Simulation summary

r2SCAN meta-GGA run on titanium at the Σ5 (210)[001] symmetric tilt grain boundary in fcc iridium, one solute per 0.83 nm² of boundary area (remark: this method missed its lab check) finished: segregation energy at the most stable site, relative to a substitutional site in bulk Ir (negative = favorable segregation) = -0.12 eV